Within PBEsol, monoclinic Al2 S3 Se3 Zr2 (Pm) is found to have an elastic-constant Debye temperature T_D of 337.9 K. Within HSE06, orthorhombic Ag1 Cu1 Ir4 (Amm2) is found to have an electronic DOS in a window of about ±0.2 eV centered on the Fermi energy of 0.660 states/eV per atom.